DFT results

Nb2WSiGe [No. 26] by HSE06 hybrid DFT → volume 15.6 Å³ per atom